Calculated properties

Formula	Space group	Case	Functional	Remark	Result	measured
MgIrP<sub>2</sub>	R3m, No. 160	under 2 GPa	GGA-PBE	-	volume 20.5 Å³ per atom	-
Ca<sub>2</sub>SnSb	Amm2, No. 38	+2.4% (010) biaxial strain	revTPSS	-	density of states within about 0.2 eV of the Fermi level 0.596 states/eV per atom; mean Fermi velocity 4.945 10⁵ m/s	-
Co3Sn3Si	Cm	-	PET-OMat-S (machine-learned potential)	-	shear modulus (Hill average) 40.63 GPa; Young's modulus (Hill average) 106.4 GPa; Poisson's ratio (Hill average) 0.309; longitudinal speed of sound in a polycrystal 4.335 km/s; transverse speed of sound in a polycrystal 2.279 km/s; elastic Debye temperature 295.0 K	-
MnFeNi	P3m1, No. 156	ε_[0001] = -2.25%, uniaxial	GGA-PBE	-	density of states within about 0.2 eV of the Fermi level 1.249 states/eV per atom; mean Fermi velocity 2.851 10⁵ m/s; energy relative to the unstrained cell 8.996 meV/atom; uniaxial stress, positive in tension -11.63 GPa	-
SiGe	R3	-	optB88-vdW	-	volume 20.1 Å³ per atom	-
Mo<sub>4</sub>Se<sub>5</sub>Te<sub>3</sub>	Pm, No. 6	-	HSE	-	calculated band gap 1.07 eV	-
rubidium hexafluorostannate(IV)	P-3m1, No. 164	-	GGA-PBE	-	static dielectric constant 8.3	-
ZrNbGe<sub>2</sub>	Immm, No. 71	-	GGA-PBE	doubtful: it includes the strain energy of another functional's geometry	formation energy -0.41 eV per atom	-
Zr<sub>2</sub>As<sub>3</sub>PS<sub>12</sub>	Pm, No. 6	+0.75% shear deformation between [001] and [010]	GGA-PBE	-	lowest optical phonon at the zone centre (negative if imaginary) 50.29 cm⁻¹	-
ZnGeO<sub>2</sub>	Cmc2<sub>1</sub>, No. 36	under 4.5 GPa	rev-vdW-DF2	-	lattice constant a 4.244 Å; lattice constant b 4.651 Å; lattice constant c 9.226 Å; density 6.200 g/cm³; mean distance to the nearest neighbour 1.906 Å; shortest distance from Ge to its first shell of neighbours 1.855 Å	-
SnS2	-	sheet	GGA-PBEsol	-	electron affinity 5.21 eV	-
HfTiS<sub>2</sub>Se<sub>2</sub>	-	2D form, both in-plane lattice constants changed by +0.5%	GGA-PBE	-	calculated band gap 0.00 eV	-
δ-molybdenum mononitride	P6<sub>3</sub>mc, No. 186	+1% (0001) biaxial strain	GGA-PBEsol	-	lattice constant a 5.737 Å; lattice constant c 5.582 Å; density 9.182 g/cm³; mean distance to the nearest neighbour 2.134 Å; shortest distance from Mo to its first shell of neighbours 2.121 Å; longest distance from Mo to its first shell of neighbours 2.208 Å	unstrained MoN (hexagonal, N superlattice, P63mc): a = 5.725, c = 5.608 Å; unstrained MoN (phase not stated): density 9180 kg/m³
Hf5C2N3	R-3m	-1.2% biaxial strain in the (0001) plane	GGA-PBE	-	strain normal to the (0001) plane 0.734 %	-
Mg6SeSTe4	C222	-	GGA-PBE	-	mean electron effective mass 0.20 electron masses	-
dicobalt silicide	P-62m, No. 189	-	GGA-PBEsol	-	density 7.428 g/cm³; mean distance to the nearest neighbour 2.245 Å; lattice constant a 5.747 Å; lattice constant c 3.423 Å; mean distance from the Co site to its first shell of neighbours 2.456 Å	Co2Si (orthorhombic, Pnma): density 7.43 g/cm³
open-framework elemental silicon (Si24)	-	-	GGA-PBE	-	energy relative to the I-43m structure 8.95 meV/atom	-
Ba2SnTiO6	P4/mmm	started as P4/mmm	PBE+U	-	calculated band gap 1.58 eV	-
CuGaSiO4	Cc, No. 9	(001) in-plane biaxial strain of +1%	r²SCAN	-	longest distance from Si to its first shell of neighbours 1.692 Å; strain normal to the (001) plane -0.642 %	-
TiGeO<sub>4</sub>	Cmmm, No. 65	-	LDA	doubtful: it includes the strain energy of another functional's geometry	formation energy -2.85 eV per atom	-
Li<sub>3</sub>Ge	Fm-3m, No. 225	same cell size and shape as Li<sub>3</sub>Pb	GGA-PBEsol	-	bulk modulus 14 GPa	-
pyrochlore La2Ti2O7	Fd-3m	-	MACE-MPA-0 (machine-learned potential)	without LO-TO splitting	highest zone-center phonon frequency 680 cm⁻¹	-
Ag<sub>2</sub>Nb<sub>3</sub>S<sub>6</sub>Te	Amm2, No. 38	-1.5% (001) biaxial strain	GGA-PBEsol	-	density of states within about 0.4 eV of the Fermi level 0.382 states/eV per atom; energy relative to the unstrained cell 6.647 meV/atom; mean in-plane stress, positive in tension -3.652 GPa	-
Zn3Se2Te	P63mc	-	PET-OMAD-S+D3(BJ) (machine-learned potential)	-	bulk modulus 61 GPa	-